DFT results

DFT-PBE predicts that PtNi3Ge4 in Pm (-1% biaxial strain in the (100) plane) has a longest distance from Pt to its first shell of neighbours of 2.871 Å and a strain normal to the (100) plane of 1.090 %.
DFT-PBEsol gives ordered Mg0.5Hg0.5S in R3m (remark: without LO-TO splitting) a highest zone-center phonon of 328 cm-1.
GW (G0W0@PBE) predicts that ordered Mg0.5Zn0.5Se in P-4m2 has a calculated smallest direct gap of 2.678 eV.
DFT-PBEsol gives ScGa2AlN4 in P-42m (biaxially strained by -1% in the (001) plane) an electron effective mass of 0.27 m_e.